HfSeTeZr (space group Pm) (1/1 superlattice) was studied in MS-PBEl, where its density of states within about 0.4 eV of the Fermi level equals 0.385 states/eV per atom.
Within DFT-r2SCAN, GeNbO$_4$ (space group P$\bar{4}$2$_1$m) (2/2 superlattice) is found to have a density of states within about 0.4 eV of the Fermi level of 0.307 states/eV per atom.
Ag$_2$Al$_4$CoNi (space group Pmmm) was studied in DFT-r2SCAN, where its density of states within about 0.4 eV of the Fermi level equals 0.283 states/eV per atom, its spin polarisation near the Fermi level equals -17.19 % and its largest spin moment on one atom equals 0.828 μB.
ordered GeAs$_{0.5}$P$_{0.5}$ (space group Aem2) (4/4 superlattice) was studied in SOGGA, where its density of states within about 0.4 eV of the Fermi level equals 0.254 states/eV per atom.